Crystal; Symmetry; Case; Method; Remark; Energy relative to the P3m1 order with 40% unlike pairs [meV/atom]
Nb2TaSiC4; P3m1; P3m1 order with 20% unlike pairs; RPA@r2SCAN; -; -1.481
TiTa2SiC4; P3m1; P3m1 order with 20% unlike pairs; HSE06 hybrid DFT; doubtful: it includes the strain energy of another functional's geometry; -14.56
MoZrSi2C4; P3m1; P3m1 order with 10% unlike pairs; mBEEF; doubtful: it includes the strain energy of another functional's geometry; -101.1
Ga4N2PAs; P3m1; P3m1 order with 10% unlike pairs; HSE06 hybrid DFT; doubtful: it includes the strain energy of another functional's geometry; -24.46